formula & space group & case & method & result \\
\hline
TaNbTe8 & P422 & - & r²SCAN & maximum zone-centre phonon frequency ω_max of the modelled cell 215.1 cm-1 \\
calcium orthostannate & Pbam & - & GGA-PBE & maximum zone-centre phonon frequency ω_max of the modelled cell 580.5 cm-1 \\
TeSe2 & C2 & - & GGA-PBE & maximum zone-centre phonon frequency ω_max of the modelled cell 196.0 cm-1 \\
In2SbAs & P-4m2 & - & MACE-MPA-0 (machine-learned potential) & maximum zone-centre phonon frequency ω_max of the modelled cell 193.9 cm-1; mixing energy relative to InSb and InAs in the F-43m structure 15.61 meV/atom \\
Co4NiPt3B4 & Amm2 & - & PET-OMat-S (machine-learned potential) & maximum zone-centre phonon frequency ω_max of the modelled cell 575.1 cm-1 \\
Cs2AgInBr5Cl & I4mm & - & GGA-PBEsol & maximum zone-centre phonon frequency ω_max of the modelled cell 223.4 cm-1 \\
In4Sb3As & P-43m & - & CHGNet 0.3.0 (machine-learned potential) & maximum zone-centre phonon frequency ω_max of the modelled cell 130.0 cm-1; mixing energy relative to InAs and InSb in the F-43m structure 1.587 meV/atom \\
Ga2Al2As3P & Fmm2 & - & GGA-PBEsol & maximum zone-centre phonon frequency ω_max of the modelled cell 411.4 cm-1; mixing energy relative to GaAlP2 and GaAlAs2 in the P-4m2 structure 3.388 meV/atom \\
InAl2GaPAs3 & Pm & - & r²SCAN & maximum zone-centre phonon frequency ω_max of the modelled cell 404.0 cm-1; mixing energy relative to InGa3PAs3 and InAl3PAs3 in the Pm structure 0.334 meV/atom \\
P2SeS2 & Cm & - & PBE+D3(BJ) & maximum zone-centre phonon frequency ω_max of the modelled cell 417.8 cm-1 \\
Na2CdSiO4 & Pmm2 & - & GGA-PBEsol & maximum zone-centre phonon frequency ω_max of the modelled cell 710.6 cm-1 \\
Cd4TeS3 & P-43m & - & GGA-PBE & maximum zone-centre phonon frequency ω_max of the modelled cell 250.2 cm-1 \\
3C-SiC & F-43m & - & GGA-PBEsol & maximum zone-centre phonon frequency ω_max of the modelled cell 812.6 cm-1; ΔH_mix from the Fd-3m end members C and Si -271.8 meV/atom \\
CsRbZrF6 & P3m1 & - & GGA-PBE & maximum zone-centre phonon frequency ω_max of the modelled cell 549.7 cm-1 \\
chalcopyrite magnesium germanium phosphide & - & - & GGA-PBEsol & maximum zone-centre phonon frequency ω_max of the modelled cell 381.2 cm-1 \\
HfTiGe2O8 & Immm & - & GGA-PBE & maximum zone-centre phonon frequency ω_max of the modelled cell 787.7 cm-1; mixing energy relative to TiGeO4 and HfGeO4 in the Cmmm structure 4.732 meV/atom \\
Cd3Ga2GeO8 & Cm & - & MACE-MPA-0 (machine-learned potential) & maximum zone-centre phonon frequency ω_max of the modelled cell 686.0 cm-1 \\
In4PAs3 & Pmm2 & - & GGA-PBEsol & maximum zone-centre phonon frequency ω_max of the modelled cell 300.9 cm-1 \\
GeHf2SnSi2N8 & Pm & - & PET-OMat-S (machine-learned potential) & maximum zone-centre phonon frequency ω_max of the modelled cell 932.8 cm-1; mixing energy relative to GeSn3Si2N8 and GeHf3Si2N8 in the Pm structure -2.753 meV/atom \\
Pd2Au3Sb2Si3 & P2/m & - & PET-OMat-S (machine-learned potential) & maximum zone-centre phonon frequency ω_max of the modelled cell 318.6 cm-1 \\
Sr2ZrTiO6 & I4/m & - & r2SCAN+D3(BJ)-ATM & maximum zone-centre phonon frequency ω_max of the modelled cell 826.0 cm-1 \\
ZnCd3O4 & P-43m & - & GGA-PBE & maximum zone-centre phonon frequency ω_max of the modelled cell 470.1 cm-1; mixing energy relative to ZnO and CdO in the F-43m structure 13.26 meV/atom \\
SnGe3O8 & C2 & - & r²SCAN & maximum zone-centre phonon frequency ω_max of the modelled cell 938.5 cm-1 \\
Ac2O2BrCl & P4mm & - & GGA-PBEsol & maximum zone-centre phonon frequency ω_max of the modelled cell 487.3 cm-1; mixing energy relative to AcOCl and AcOBr in the P4/nmm structure 5.49 meV/atom \\
gallium(III) nitride & - & 2D form & GGA-PBE & maximum zone-centre phonon frequency ω_max of the modelled cell 799.7 cm-1 \\
HfZrBr8 & P2 & - & DFT-LDA & maximum zone-centre phonon frequency ω_max of the modelled cell 289.7 cm-1 \\
MgCd3F8 & Pm-3m & - & GGA-PBEsol & maximum zone-centre phonon frequency ω_max of the modelled cell 424.8 cm-1 \\
germanium oxide & P6_322 & - & MACE-MPA-0 (machine-learned potential) & maximum zone-centre phonon frequency ω_max of the modelled cell 993.4 cm-1 \\
lithium sodium carbonate & C2/m & - & r²SCAN & maximum zone-centre phonon frequency ω_max of the modelled cell 1473 cm-1 \\
cubic calcium zirconium oxide & Pm-3m & - & GGA-PBE & maximum zone-centre phonon frequency ω_max of the modelled cell 858.7 cm-1 \\
Pb4HfZrSn2O12 & Amm2 & - & MACE-MPA-0 (machine-learned potential) & maximum zone-centre phonon frequency ω_max of the modelled cell 768.8 cm-1 \\
LuGaB4 & Cmmm & - & r²SCAN & maximum zone-centre phonon frequency ω_max of the modelled cell 978.2 cm-1 \\